DFT results

vapor-phase conversion of ZrF4 and SiH2Cl2 into ZrHF3 and SiHCl2F by exchange of ligands | ωB97X-D3(BJ) | Zr-F distance (reacting bond in the first reactant) 1.90 Å | Zr-F Mayer bond order (reacting bond in the first reactant) 0.92 | Hirshfeld charge on the Zr in the first reactant 1.06 e | Si-H distance (reacting bond in the second reactant) 1.47 Å | Si-H Mayer bond order (reacting bond in the second reactant) 0.94 | Hirshfeld charge on the Si in the second reactant 0.35 e